DFT results

Task: estimate the r2SCAN result for ZrIr2In (space group I4/mmm).
Answer: a-axis length 4.328 Å, unit-cell edge length c 7.296 Å, calculated density 14.35 g/cm3, avg. NN distance r_NN 2.830 Å and min. internuclear distance 2.830 Å

Task: estimate the HSE06 result for orthorhombic Pd3CuAu4 intermetallic (space group Cmmm, #65) (remark: doubtful: it includes the strain energy of another functional's geometry).
Answer: formation energy per atom -0.15 eV per atom

Task: estimate the HSE06 result for the (100) face of tetragonal BaScAu intermetallic (space group P4/nmm, #129) (12.0 Å thick layer).
Answer: average DOS within approximately ±0.2 eV of the Fermi level 0.973 states/eV per atom

Q: What does BLYP give for cubic Ni3In intermetallic (space group Pm-3m, #221)?
A: The average DOS within approximately ±0.4 eV of the Fermi level is 1.096 states/eV per atom, the DOS spin polarization near E_F is -29.26 % and the highest spin moment of any atom is 0.241 Bohr magnetons.

Task: estimate the r2SCAN result for Bi substituting for V in VCo3 (space group Pm-3m) (1 in 8).
Answer: average DOS within approximately ±0.4 eV of the Fermi level 0.869 states/eV per atom

Task: estimate the r²SCAN+rVV10 result for the neutral selenium self-interstitial in trigonal tungsten molybdenum vanadium selenide WMo2VSe8 (space group P3m1, #156) (36-atom supercell, elemental reference states) (remark: doubtful: the cell, or its vacuum, may be too small for this result).
Answer: E_f 1.88 eV

Q: What does HSE06 give for the (110) face of cubic LaAuSn intermetallic (space group F-43m, #216) (4.9 Å thick layer)?
A: The calculated lowest direct band-gap energy E_dir is 0.842 eV.

Q: What does r²SCAN+D4 give for MgCd2Hg2S5 (space group I-4m2)?
A: The directionally averaged hole effective mass (harmonic mean) is 0.328 mₑ.

Task: estimate the SOGGA result for a neutral aluminum vacancy defect in trigonal scandium silver aluminum germanide Sc3AgAl3Ge2 (space group P31m, #157) (periodic cell with 27 atoms).
Answer: average DOS within approximately ±0.4 eV of the Fermi level 0.499 states/eV per atom

Q: What does HSE06 give for triclinic In4AlBP4As2 (space group P1, #1)?
A: The average distance between Al and its 4 nearest neighbours is 2.413 Å.

Task: estimate the HSE06 result for rhodium-site lithium in L12 TaRh3 (on 1 of 24 sublattice sites).
Answer: average DOS within approximately ±0.4 eV of the Fermi level 0.397 states/eV per atom

Q: What does r2SCAN give for the (110) face of monoclinic BaAu2Al3 intermetallic (space group C2/m, #12) (4.2 Å thick layer)?
A: The average DOS within approximately ±0.2 eV of the Fermi level is 0.366 states/eV per atom.